Calculated properties

Calculations on Mn at the Σ7 (0001) twist grain boundary in hcp Ru (substituting on the most open Ru site, one solute atom per 1.33 nm²) with r2SCAN (remark: this method missed its lab check) yield a solute binding energy relative to a substitutional site in bulk Ru, negative if bound of -0.33 eV.